tetragonal TiTa2Sb in P42/mmc, #131; HSE06; formation energy from the elements -0.27 eV/atom
KCdP in P4/nmm; TM; cell volume per atom 24.9 Å3/atom
tetragonal Ru2PtNi in P4mm, #99; r2SCAN; formation energy from the elements 0.03 eV/atom
hexagonal BaNi3Zn2 in P6/mmm, #191; PBEsol; lowest optical-branch frequency at the BZ center (negative for an imaginary mode) 36.87 cm⁻¹; phonon-limited in-plane resistivity ρab at room temperature 34.69 μΩ-cm; ρc (phonon-limited, 300 K) 6.675 μΩ-cm; electron-phonon coupling strength λ 0.251; electron mean free path λ (300 K) 9.509 nm
rhombohedral HfCoNiSi3 in R3m, #160; PET-OMat-S (machine-learned potential); lowest optical-branch frequency at the BZ center (negative for an imaginary mode) 105.7 cm⁻¹
rhombohedral Lu2Sc3AgSe8 in R3m, #160; HSE06 (remark: without LO-TO splitting); highest-frequency Γ mode without LO–TO splitting 284 cm⁻¹
PdNiGa in P4/nmm; PET-OMat-S (machine-learned potential) (remark: without LO-TO splitting); highest-frequency Γ mode without LO–TO splitting 257 cm⁻¹
SnSi3Ge4 in Pm; LDA; computed bandgap 0.20 eV